compound	space group	method	shear modulus μ [GPa]	Young's modulus (Y) [GPa]
GaNi2Si	P-6m2	r2SCAN meta-GGA	84	216
F8InLiMg2	P2/c	r2SCAN meta-GGA	44	112
AlTi4Ge2AsO16	Cmmm	r²SCAN+rVV10	134	340
Li2Sb3Sc6Se6	P-31m	DFT (PBEsol)	25	64
Sb3Ti2Zn	R3m	r2SCAN meta-GGA	26	70
ZnBePN3	Cc	r2SCAN meta-GGA	143	349
Hf6O11(CO3)	P-1	DFT (PBEsol)	66	167
PS4Zr3	P63/mmc	r2SCAN meta-GGA	21	51
elpasolite F6GaNaRb2	-	r2SCAN meta-GGA	29	73
Pd2PtSi	Pnma	r2SCAN meta-GGA	50	138
Ba3Mo3O20Re2Tl2	I41/a	r2SCAN meta-GGA	17	46
Al3Dy5O12	Ia-3d	r2SCAN meta-GGA	75	195
AuCs2N3	P4/mbm	r²SCAN+rVV10	9	24
Sr2Ni9B6	R-3c	r2SCAN meta-GGA	51	138
ThCr2Si2-type Co2ScSi2	-	r2SCAN meta-GGA	105	263
PSeSi	Pnna	r²SCAN+rVV10	20	49
Li6Sb3Y	R-3m	r2SCAN meta-GGA	33	79
Cr2Ge3O12	C2/c	r²SCAN+rVV10	51	132
GeNdOsSi2	I4mm	r2SCAN meta-GGA	62	160
HfSi2N4	P-3m1	r2SCAN meta-GGA	84	196
Cu2Si2Zr	Cmcm	r2SCAN meta-GGA	84	208
Cu2GeMgO4	C2/m	r2SCAN meta-GGA	65	171
In4SSe5	I-4m2	r²SCAN+rVV10	16	43
BaKO6TaZr	P4/nmm	r2SCAN meta-GGA	108	269